First-principles data

Calculations on the gas-phase dissociation SnCl2(NMe3)⁺ → SnCl(NMe3)⁺ + Cl with ωB97M-V//ωB97X-D3(BJ) (remark: not checked against measurements) yield a ΔE_diss(0 K) of 1.76 eV.
Calculations on FE BaTiO₃ (tetragonal, P4mm, (001) orientation) between the Ru-terminated faces of two RuAl(001) electrodes shorted together (16 cation planes thick, ending in TiO2 below and BaO above, CsCl-type RuAl strained to fit the film, abrupt single-domain model) with RPBE on r²SCAN+rVV10 geometries (remark: not checked against measurements; the electrode is strained by up to 5.9%) yield a Eup − E_down per unit area of 0.35 J/m².